First-principles data

diamond cubic Si [Fd-3m, No. 227], complex of interstitial lithium and the vacancy, charge +1, spin 1, about Cs symmetry, nucleus: Si with 3 Si at 2.31 to 2.35 Å and 1 Li at 2.46 Å, with the most spin, mean of 2 alike
functional: DD-PBE0 on HSE06 geometries
Voronoi atomic spin population ρ: 0.323 electrons